r2SCAN+rVV10 run on clean InP(110) surface, O atom (bonded to P of the surface) of reacted N2O (split into N2 (with no bond to the surface) and O (on P)), coverage 0.68 per nm² (remark: other products may be lower) finished: bond length O-P (to the surface) = 1.51 Å, height above the adsorbate-free surface's top heavy atom = 1.0 Å